With PET-MAD-S 1.6 (machine-learned potential), we obtain for trigonal Mg<sub>2</sub>Ir<sub>3</sub>Sb in P-3m1 (remark: without LO-TO splitting) a highest zone-center phonon frequency of 325 cm⁻¹.
With SevenNet-l3i5 (machine-learned potential), we obtain for La2Rh4CoNiB2 in I4/mmm (remark: without LO-TO splitting) a highest zone-center phonon frequency of 564 cm⁻¹.
Calculations on rhombohedral RbGaIn<sub>2</sub>Cl<sub>6</sub> in R3 with PBEsol (remark: without LO-TO splitting) yield a highest zone-center phonon frequency of 275 cm⁻¹.
Calculations on orthorhombic IrGaS in Pmn2<sub>1</sub> with r2SCAN (remark: without LO-TO splitting) yield a highest zone-center phonon frequency of 419 cm⁻¹.
Calculations on orthorhombic AuCu<sub>2</sub>Ag in Pmmm with PET-MAD-S 1.6 (machine-learned potential) (remark: without LO-TO splitting) yield a highest zone-center phonon frequency of 192 cm⁻¹.
Calculations on BeZn3S4 in P-43m with r2SCAN+D3(BJ)-ATM (remark: without LO-TO splitting) yield a highest zone-center phonon frequency of 499 cm⁻¹.
With PET-OMAD-S (machine-learned potential), we obtain for hexagonal TiGe in P6<sub>3</sub>/mmc (remark: without LO-TO splitting) a highest zone-center phonon frequency of 310 cm⁻¹.
With HSE06, we obtain for hexagonal Zr<sub>6</sub>NiIn<sub>2</sub> in P-62m (remark: without LO-TO splitting) a highest zone-center phonon frequency of 213 cm⁻¹.